Computed values

We ran LAK ΔSCF on r2SCAN geometries on an In atom (neighbours O at 2.06, 2.12, 2.13 and 2.19 Å; H at 1.86 Å; nearest metal In at 3.16 Å; 1.86 Å from the defect) at interstitial H (charge -1; as H on metal; nearest metals In at 1.9 Å, In at 2.2 Å, Ga at 2.6 Å, Ga at 2.6 Å and Zn at 2.8 Å) in am-InGaZnO4 (remark: not checked against measurements; a learned potential made the glass; usually not the lowest form at this charge; without the cell's charged background, about 0.2 eV higher per unit of positive charge) and found that its core-level In 3d binding-energy shift (relative to its element's mean in the defect-free film) is -0.30 eV.